Simulation summary

We ran DFT-HSE06 on Rb₃NaAuICl₂ (space group Pm) (remark: without LO-TO splitting) and found that its highest phonon wavenumber at q = 0 (without LO–TO splitting) is 141 1/cm.